Within B3LYP-D4/C-PCM with 12 explicit outer waters, [Ru(C3H4N2)2(H2O)4]³⁺(aq) (octahedral, doublet, ligand bound by 2 ring N, protonated at ring N ×2; ligand, in any protonation state: imidazole) is found to have an avg. d(Ru–N_ring) of 2.016 Å, a mean Ru–O(H2O) bond length of 2.099 Å, a n_HB donated to outer-shell waters of 9 and a H-bond count with outer waters (solute as acceptor) of 2.